| Crystal | Symmetry | Method | Result |
|---|---|---|---|
| OPTbZn | No. 166 | DFT (r2SCAN) | field gradient Vzz (Zn) 3.51 ×10²¹ V/m²; field gradient's asymmetry (Zn) 0.00; quadrupole coupling size (Zn) 10.4 MHz; highest NQR line (Zn) 3.11 MHz; field gradient Vzz (P) 0.62 ×10²¹ V/m²; field gradient's asymmetry (P) 0.00 |
| AgF<sub>5</sub>Te | No. 62 | r2SCAN+rVV10 | nearest neighbours (Te–F) 1.92 Å; nearest neighbours (Ag–F) 2.49 Å |
| H<sub>3</sub>RbSn | No. 62 | DFT (r2SCAN) | field gradient Vzz (Rb) -0.95 ×10²¹ V/m²; field gradient's asymmetry (Rb) 0.39; quadrupole coupling size (Rb) 3.08 MHz; highest NQR line (Rb) 1.58 MHz; field gradient Vzz (Sn) -24.1 ×10²¹ V/m²; field gradient's asymmetry (Sn) 0.07 |
| IK<sub>2</sub>O<sub>6</sub>Rb<sub>3</sub> | No. 12 | DFT (r2SCAN) | bulk over shear modulus 2.15; longitudinal sound speed 3.95 km/s; transverse sound speed 2.11 km/s; mean sound speed 2.36 km/s; Debye temperature 266 K; minimum lattice thermal conductivity 0.65 W/(m K) |